DFT results

With LDA, we obtain for C2SiTi (space group P6_3mc) a hole effective mass (harmonic mean over directions) of 0.624 m_0.
With GGA-PBEsol, we obtain for Hf2O8SiZr (space group Cmm2) a hole effective mass (harmonic mean over directions) of 2.171 m_0.